{"formula": "Pb3Se2Te", "sg": "P-3m1, trigonal", "case": "(10-10) face, 11.4 Å slab", "xc": "r²SCAN+rVV10", "surface energy [J/m²]": 0.5}
{"formula": "SrCuS2", "sg": "Cmcm", "case": "(001) surface, 4.5 Å film", "xc": "DFT-PBEsol", "surface energy [J/m²]": 0.6}
{"formula": "Sc3CoGa3Sn2", "sg": "P-62m, hexagonal", "case": "(10-10) face, 18.0 Å slab", "xc": "r²SCAN-L", "remark": "doubtful: it includes the strain energy of another functional's geometry", "surface energy [J/m²]": 0.8}
{"formula": "LiScIrSb", "sg": "F-43m, cubic", "case": "(110) face, 9.0 Å slab", "xc": "HISS", "remark": "doubtful: it includes the strain energy of another functional's geometry", "surface energy [J/m²]": 1.2}
{"formula": "Ti6CuTe2", "sg": "P-62m", "case": "(10-10) surface, 18.3 Å film", "xc": "DFT-r2SCAN", "surface energy [J/m²]": 1.4}
{"formula": "Pd3Au4Cu", "sg": "C2/m, monoclinic", "case": "(010) face, 4.0 Å slab", "xc": "HISS", "remark": "doubtful: it includes the strain energy of another functional's geometry", "surface energy [J/m²]": 1.3}
{"formula": "monoclinic ferric arsenate", "case": "(001) face, 11.0 Å slab", "xc": "DFT-PBEsol", "remark": "not the ground state", "surface energy [J/m²]": 0.9}
{"formula": "KLiCu2Cl4", "sg": "I222, orthorhombic", "case": "(001) face, 12.0 Å slab", "xc": "DFT-HSE06", "surface energy [J/m²]": 0.1}
{"formula": "LaIr2B2C", "sg": "I4/mmm", "case": "(100) surface, 7.7 Å film", "xc": "rev-vdW-DF2", "remark": "doubtful: it includes the strain energy of another functional's geometry", "surface energy [J/m²]": 2.3}
{"formula": "Sr2Au2Al", "sg": "Fdd2, orthorhombic", "case": "(100) face, 8.1 Å slab", "xc": "SevenNet-0 (machine-learned potential)", "surface energy [J/m²]": 0.5}
{"formula": "MgZr2Rh", "sg": "P4mm, tetragonal", "case": "(110) face, 6.8 Å slab", "xc": "PET-OMAD-S (machine-learned potential)", "surface energy [J/m²]": 1.5}
{"formula": "Cu4As", "sg": "I4/m, tetragonal", "case": "(110) face, 8.2 Å slab", "xc": "PET-MAD-S 1.6 (machine-learned potential)", "surface energy [J/m²]": 0.2}
{"formula": "ordered Cd0.25Hg0.75Te", "sg": "R3m, rhombohedral", "case": "(11-20) face, 4.6 Å slab", "xc": "DFT-r2SCAN", "surface energy [J/m²]": 0.1}
{"formula": "Pd2Cu2InSn", "sg": "I4mm, tetragonal", "case": "(100) face, 5.6 Å slab", "xc": "DFT-PBEsol", "surface energy [J/m²]": 1.2}
{"formula": "Mg2Cd3Se2Te3", "sg": "Imm2, orthorhombic", "case": "(010) face, 8.9 Å slab", "xc": "DFT-HSE06", "surface energy [J/m²]": 0.3}
{"formula": "Ni4Zn3Ge", "sg": "I4/mmm, tetragonal", "case": "(100) face, 3.8 Å slab", "xc": "HISS", "remark": "doubtful: it includes the strain energy of another functional's geometry", "surface energy [J/m²]": 1.5}
{"formula": "CoPd3Ni4", "sg": "I4/mmm, tetragonal", "case": "(100) face, 7.4 Å slab", "xc": "EAM (force field)", "surface energy [J/m²]": 1.7}
{"formula": "magnesium fluoride", "sg": "Pbcn, orthorhombic", "case": "(010) face, 5.6 Å slab", "xc": "SevenNet-l3i5 (machine-learned potential)", "surface energy [J/m²]": 0.7}
{"formula": "Y2ScAlO6", "sg": "R-3, rhombohedral", "case": "(11-20) face, 8.2 Å slab", "xc": "N12", "remark": "doubtful: it includes the strain energy of another functional's geometry", "surface energy [J/m²]": 1.2}
{"formula": "NbPtSi", "sg": "Pnma, orthorhombic", "case": "(010) face, 7.6 Å slab", "xc": "DFT-PBEsol", "surface energy [J/m²]": 2.6}
{"formula": "MgLaCu2", "sg": "P6_3/mmc, hexagonal", "case": "(10-10) face, 11.9 Å slab", "xc": "SevenNet-0 (machine-learned potential)", "surface energy [J/m²]": 1.0}
{"formula": "RbCl3", "sg": "P-1", "case": "(100) surface, 11.0 Å film", "xc": "DFT-r2SCAN", "surface energy [J/m²]": 0.1}
{"formula": "Tl3SeF", "sg": "P2_1/m, monoclinic", "case": "(010) face, 6.3 Å slab", "xc": "PET-MAD-S 1.6 (machine-learned potential)", "surface energy [J/m²]": 0.2}
{"formula": "PtAu3", "sg": "P4/mmm, tetragonal", "case": "(110) face, 8.1 Å slab", "xc": "DFT-r2SCAN", "surface energy [J/m²]": 1.3}